r²SCAN gives gallium oxide (Ga2O3) (C2/m, no. 12) (β-Ga2O3 prototype, lattice parameters b < c < a, monoclinic angle β = 104°, equal biaxial tensile strains in (001), σ⊥ = 0) a length of the most stretched Ga–O bond at 0% biaxial strain of 2.016 Å, a length of the most stretched Ga–O bond at 0.8% biaxial strain of 2.022 Å, a length of the most stretched Ga–O bond at 2% biaxial strain of 2.035 Å and a length of the most stretched Ga–O bond at 4% biaxial strain of 2.062 Å.